Calculated properties

With PBE+D3(BJ), we obtain for Hf3ZrS8 (P2/m) a ΔH_f of -1.70 eV/atom.
Calculations on a nanosheet of Ge10SiCP12 with PBEsol yield a ΔH_f of 0.08 eV/atom.